formula & space group & case & functional & remark & result \\
\hline
amorphous In-Ga-Zn oxide (In:Ga:Zn = 2:1:1) & - & H atom (neighbours In at 1.75 Å (which has 5 O), In at 2.08 Å (5 O); nearest O at 2.25 and 2.56 Å) at interstitial H (charge -1; as H on metal; nearest metals In at 1.8 Å, In at 2.1 Å, In at 2.8 Å, Ga at 3.1 Å and In at 3.2 Å) & HSE06 on r2SCAN geometries & such values missed their lab check, which had only other elements; a learned potential made the glass; usually not the lowest form at this charge & ²H quadrupolar coupling constant (C_Q) 0.065 MHz; electric field gradient asymmetry parameter 0.24 \\
the reaction H2* → 2 H* on Si-terminated Mo3Si(110) precovered with 17.7 H per nm² & - & 1.35 nm² cell & optB88-vdW//rev-vdW-DF2 & not checked against measurements; an adsorbed state may be short-lived; the layer rearranges into a higher form than its reference, and a lower one may exist; the search may have missed a lower arrangement of the layer & reaction energy with each species adsorbed separately 0.24 eV \\
amorphous gallium zinc oxide (Ga:Zn = 5:1 in atomic ratio) with interstitial fluorine & - & site where it relaxes to a fluoride ion in charge state -1, F coordinated to two Ga atoms at 1.94 and 1.96 Å, E$_F$ at the CBM, relative to ½F$_2$ & HISS & a learned potential made the glass; not checked against measurements; one site in one model & formation energy at charge -1 -4.30 eV \\
h-BN & P63/mmc & Al on B's site next to B on N's site, at the measured lattice, charge +1, spin 1/2, about Cs symmetry, nucleus: N with 3 B at 1.45 Å, 3.13 Å from the atom with the most spin & HSE06 & - & p-projected spin magnetization within the atom's PAW sphere 0.009 electrons \\
decomposition of CH$_3$CH$_2$CH$_2$N(CH$_3$)CH$_3$* into CH$_3$CHCH$_2$N(CH$_3$)CH$_3$* and H* over Ni/Si-terminated NiSi(010) (lattice constants ordered b < a < c) & - & - & rev-vdW-DF2 & - & length of the breaking C-H bond in the transition state 1.59 Å; imaginary frequency of the transition state (magnitude, rigid slab) 713 cm-1; net adsorbate charge at the transition state from Bader analysis -0.26 e; zero-point vibrational energy correction to the forward reaction barrier -0.15 eV \\
second transition state for Ga–O bond cleavage in GaCl$_2$(H$_2$O)-OGa(OH)$_2$(H$_2$O) (Ga$_2$O$_3$ cluster model) by HF in aqueous solution & - & 3 further explicit waters, etchant at 1 mol/L, a path on which the metal first binds the new group; at this point: Ga-O breaks & ωB97M-V/SMD//B3LYP-D4 & - & Ga(central)–O(leaving) Wiberg index 0.09; partial charge on the central Ga from IAO population analysis 1.09 e; IAO charge q(O) of the leaving atom -0.89 e \\
dissociation of an isolated GeCl$_3$(O$_2$CH) molecule into GeCl$_2$(O$_2$CH) and Cl⁻ upon capture of a free electron & - & - & CCSD(T)//ωB97X-D3(BJ) & not checked against measurements & thermodynamic threshold energy at 0 K 0.34 eV \\
gaseous Mo(OH)4 & - & name: tetrahydroxomolybdenum & G0W0@ωB97X-D3(BJ)//ωB97X-D3(BJ) & not checked against measurements & electron binding energy of occupied level 1, numbered downward from the highest with degenerate levels taken together 8.0 eV; electron binding energy of occupied level 2, numbered downward from the highest with degenerate levels taken together 8.5 eV; electron binding energy of occupied level 3, numbered downward from the highest with degenerate levels taken together 11.3 eV; electron binding energy of occupied level 4, numbered downward from the highest with degenerate levels taken together 11.7 eV; electron binding energy of occupied level 5, numbered downward from the highest with degenerate levels taken together 12.2 eV; electron binding energy of occupied level 6, numbered downward from the highest with degenerate levels taken together 12.5 eV \\
wurtzite GaN & P63mc & Cd on Ga's site next to interstitial Ga, charge +1, spin 1/2, about Cs symmetry, nucleus: N with 4 Ga at 1.94 to 1.95 Å, 4.88 Å from the atom with the most spin & PBEsol on HSE06 geometries & this charge is never the stable one & ¹⁴N isotropic hyperfine coupling constant 5.26 MHz; dipolar hyperfine coupling T of ¹⁴N (A∥ = A$_{iso}$ + 2T) 0.35 MHz; integrated spin magnetization in the atom's Voronoi volume 0.009 electrons \\
wurtzite InN & P63mc & interstitial Pd, with the pure elements as reservoirs & r2SCAN with HSE06 band edges & an unsure finite-size correction; a lower state may be missing; not checked against measurements & defect formation energy at mid-gap 2.81 eV; favoured charge state with the Fermi energy at the middle of the band gap 2 e \\
unsupported w-ZnO(0001) film (P6_3mc, 7 cation layers) & - & 2×2 supercell, 2 × (OH⁻ on the +P face, H⁺ on the −P face), 1 Ca_Zn per 36 Å² cell in the middle layers & r2SCAN+rVV10 & not checked against measurements & solution energy (taking up rock-salt CaO and giving off wurtzite ZnO) 0.787 eV per Ca \\
the gas-phase ligand exchange AlH(CH3)2 + SiCl(CH3)3 → AlH(CH3)Cl + Si(CH3)4 & - & - & transition-state theory with Eckart tunneling on ωB97M-V//ωB97X-D3(BJ) & not checked against measurements & log₁₀ of the rate coefficient in cm³ molecule⁻¹ s⁻¹ at 100 °C in the high-pressure limit -27.7; log₁₀ of the rate coefficient in cm³ molecule⁻¹ s⁻¹ at 200 °C in the high-pressure limit -25.1; log₁₀ of the rate coefficient in cm³ molecule⁻¹ s⁻¹ at 300 °C in the high-pressure limit -23.4; log₁₀ of the rate coefficient in cm³ molecule⁻¹ s⁻¹ at 400 °C in the high-pressure limit -22.1 \\
rutile SnO2 & P42/mnm & In on Sn's site next to In on Sn's site, in its lowest form at each charge & HSEsol & the pair may not be bound; not checked against measurements & lowest of the three principal elastic dipole components, charge -2, Fermi level pinned to the VBM (positive = lattice dilation) 12.5 eV; middle principal elastic dipole moment at charge -2, Fermi level at VBM (sign convention: positive expands the crystal) 13.1 eV; largest principal elastic dipole component, q = -2, Fermi level referenced to and set at the VBM (positive sign for lattice dilation) 15.0 eV \\
F diffusion along the fcc Rh Σ3[1$\bar{1}$0](112) STGB & - & - & RPBE & the same calculation in r2SCAN missed its lab check & energy barrier for migration along [1$\bar{1}$0] of the pair formed by F on a Rh site and a Rh vacancy 1.17 eV; energy barrier for migration along [11$\bar{1}$] of the pair formed by F on a Rh site and a Rh vacancy 1.40 eV; migration activation energy E$_m$ of the F interstitial along [1$\bar{1}$0] 0.40 eV; migration activation energy E$_m$ of the F interstitial along [11$\bar{1}$] 1.87 eV \\
α-quartz silicon(IV) oxide & - & Pb on the Si site, charge -1, spin 1/2, about C1 symmetry, nucleus: Pb with 4 O at 2.10 to 2.18 Å, part of the defect and with the most spin & HSE06 & the isotropic part lacks core polarization & principal ²⁰⁷Pb hyperfine coupling constant of smallest magnitude 32816 MHz; principal ²⁰⁷Pb hyperfine coupling constant, middle by magnitude 32906 MHz; principal ²⁰⁷Pb hyperfine value, largest in magnitude 33073 MHz \\
mono-H-terminated Ge(111), one H per top-layer Ge & - & etch step Cl(g) → Cl (on its neighbour Ge), with the surface's Ge-Ge parted (the first reaction of Cl• near the Ge-Ge back bond of (*Ge)GeCl3; once the site has reacted with 2 HCl), surface unit cell of 1.25 nm² & r2SCAN+rVV10 & not checked against measurements; its electronic state is in doubt; without the halogen atom's spin-orbit coupling & reaction energy referenced to the separated reactants -2.03 eV \\
gas-phase protolysis Ti(N(CH3)2)3Cp + HI → Ti(N(CH3)2)3I + CpH & - & - & ωB97X-D3(BJ) & - & first reactant's reacting Ti–C bond length 2.39 Å; Mayer bond order of the reacting Ti-C bond in the first reactant 1.74; q(Ti) (Hirshfeld, reactant 1) 0.44 e; internuclear distance of the reacting H–I bond in the second reactant 1.61 Å; second-reactant Mayer bond order for the H–I bond that undergoes reaction 0.99 \\
aluminium nitride (AlN) & - & Cr on the Al site, charge -1, spin 2, about C3v symmetry, nucleus: N with 3 Al at 1.86 Å and 1 Cr at 2.03 Å, 2.03 Å from the atom with the most spin & HSE06 & - & principal component of A(¹⁴N) with the smallest absolute value -1.83 MHz; intermediate-magnitude principal value of the ¹⁴N hyperfine tensor -1.83 MHz; principal ¹⁴N hyperfine coupling constant of largest magnitude -3.09 MHz; part of the ¹⁴N hyperfine constant a$_{iso}$ due to core-electron spin polarization 0.04 MHz \\
hydroxylated anatase TiO2(001), with 4.7 terminal OH per nm² & - & surface Ti atom (bonded to 5 O, and to N of the adsorbate; 1.5 Å below the adsorbate-free surface's top heavy atom) beside intact adsorbed NEt3, coverage 0.78 per nm² & r2SCAN on r2SCAN+rVV10 geometries & the real surface's full reconstruction is left out; at best metastable, as a reacted form is lower & ground-state q$_{Bader}$(Ti) 2.31 e; net Bader charge of the core-ionized titanium atom, core-hole charge included 2.09 e \\
gallium monoarsenide (GaAs) & - & Ir on the Ga site, net spin moment: 2 μB for charge 0, 3 μB for charge -1 & HSE06 & the spin is unsure & ΔQ (0/-1) 2.44 amu^½ Å; peak atomic displacement for the 0/-1 charge-state pair 0.10 Å \\
corundum (aluminum(III) oxide) & - & C on the Al site paired with F on the O site, q = +3, S = 1/2, approximately C1 symmetry & r2SCAN on HSE06 geometries & - & total spin population on the Al atoms -0.02 electrons; total spin population on the C atoms 0.00 electrons; total spin population on the F atoms 0.00 electrons; total spin population on the O atoms 1.02 electrons \\
interstitial-type O defect near the boundary of non-crystalline HfO$_2$ on non-crystalline In$_2$O$_3$ & - & 2.9 Å inward from interface 2 in amorphous In$_2$O$_3$, bonded to 1 Hf + 2 In at q = +1 and to 4 In at q = -2 & HISS & one site in one model; shallow levels aren't counted; a stable charge may be missing; the defect moves or rebonds away from this site; a charge may be bound only by the small cell & stable charge state at the a-In$_2$O$_3$ VBM 1 e; stable charge state at the CBM of amorphous In$_2$O$_3$ -2 e \\
diffusion of the pair of substitutional Sn and a vacancy on Si sites along the (112)[1-10] symmetric tilt grain boundary in C11b MoSi2 & - & - & PBEsol & not checked against measurements & ΔE$_m$ ([1$\bar{1}$0]) 2.82 eV; ΔE$_m$ ([11$\bar{1}$]) 4.13 eV; minimum migration barrier over directions, relative to the bulk value 1.96 eV; migration barrier in the easiest direction minus the bulk's, plus the segregation energy -1.31 eV \\
HfF$_4$ (amorphous) & - & ligand transfer F* + Ga(CH3)3 → CH3* + GaF(CH3)2, which hands CH3 to a top Hf atom (originally bonded to 6 F), surface unit cell of 1.39 nm² & HSE06-D3(BJ)//r2SCAN+rVV10 & not checked against measurements; one site of one small amorphous model & ΔE$_{min}$ of the bound states found relative to the separated reactants -0.99 eV; reaction energy from the most stable bound state found to the separated products 1.90 eV \\
polar Pca2₁ phase of ZrO$_2$ with 6.25 cat.% Sc and H on 3.12% of anion sites & - & 0 GPa, Zr$_{30}$Sc$_2$O$_{62}$H$_2$ quasirandom supercell, single configuration & r2SCAN & not checked against measurements & ⟨ε$_∞$⟩ 5.03 \\
amorphous 4:1:1 indium-gallium-zinc oxide & - & O atom (bonded to 1 In and 2 Ga; to 2 In and 2 Ga without the defect; 1.93 Å from the defect) at an O vacancy (charge +2; the missing O was bonded to 2 In and 1 Ga; nearest metals In at 2.0 Å, Ga at 2.1 Å, In at 2.7 Å, Zn at 3.1 Å and Ga at 3.1 Å) & r2SCAN & not checked against measurements; a learned potential made the glass; without the cell's charged background, about 0.2 eV higher per unit of positive charge; with the core hole its sign may differ & O 1s binding energy shift without final-state effects, relative to the O average in the defect-free film 0.54 eV; ΔE$_B$(O 1s, initial state) with respect to the same site in the defect-free cell 0.47 eV \\
a bilayer of H-WSTe (Te-W-S from the bottom) on H-WSTe (S-W-Te from the bottom) sliding from AbA BcB to AbA CaC stacking & - & sites lettered from the bottom, anions in capitals & r2SCAN+rVV10 & not checked against measurements & lateral sliding barrier divided by the in-plane cell area 1.268 meV Å⁻²; critical shear stress for interlayer sliding 330 MPa; monolayer 2D elastic constant C11 125.8 N/m; monolayer 2D elastic constant C12 21.8 N/m \\
Ta diffusion in bulk bcc Mo & - & - & PBEsol & the same calculation in r2SCAN missed its lab check & activation energy for migration of the Ta–vacancy pair on Mo sites 1.32 eV \\
bare (10$\bar{1}$0) facet of hexagonal wurtzite ZnO & - & C atom (in CH3; bonded to 3 H, and to Zn of the surface) of the adsorbed product of the step GaMe3 → GaMe2* + Me*, surface concentration Γ = 0.75 nm⁻² & r2SCAN+rVV10 & the product may have lower forms & distance from C to its nearest bonded H neighbour 1.09 Å; maximum C–H bond length 1.10 Å; distance from adsorbate C to the bonded surface Zn atom 1.97 Å; height h above the top non-H atom of the adsorbate-free slab 2.0 Å \\
TaTiN$_2$ & I4$_1$/amd, #141 & interstitial vanadium diffusion, ordered phase of the alloy & r2SCAN & - & Q$_B$(V, TS) from Bader charge analysis 0.95 e; μ(V) at the transition state 0.7 μ_B; relaxation volume at the saddle point 20.0 Å3; minimum V-N distance at the transition state 1.91 Å; minimum V-Ti distance at the transition state 2.18 Å \\
clean, distorted cubic TaN(100) surface & - & surface Ta atom (bonded to 5 N, and to I of the adsorbate; 0.5 Å below the adsorbate-free surface's top heavy atom; one of 4 alike) beside intact adsorbed HfI4, surface concentration Γ = 0.65 nm⁻² & r2SCAN ΔSCF on r2SCAN+rVV10 geometries & its lab check passed, but had no case like this; the thin slab distorts; the surface is metastable, as it has a lower form; the slab is probably too thin, so it may be 0.4 eV off & Ta 4f7/2 core-level shift with respect to the substrate line -0.22 eV; Ta 4f7/2 XPS shift due to initial-state effects, measured from the substrate's own peak -0.27 eV; final-state (screening) contribution to the Ta 4f7/2 binding energy shift from the substrate line 0.05 eV \\
alpha-quartz germanium(IV) oxide & - & N on the O site paired with N on the O site, global-minimum configuration found for each charge state & r2SCAN & the pair may not be bound; not checked against measurements & charge-state -2 relaxation volume, Fermi level pinned to the valence band edge 4.0 Å3; trace of the relaxation volume tensor for q = -2, E$_F$ at the CBM -9.3 Å3; formation energy shift per percent of tensile biaxial (001) strain, q = -2, at E$_F$ = E$_V$ -34 meV/%; ∂E$_{form}$/∂ε for [100] uniaxial loading with free lateral relaxation, tensile strain positive, charge -2, Fermi energy at the VBM -12 meV/% \\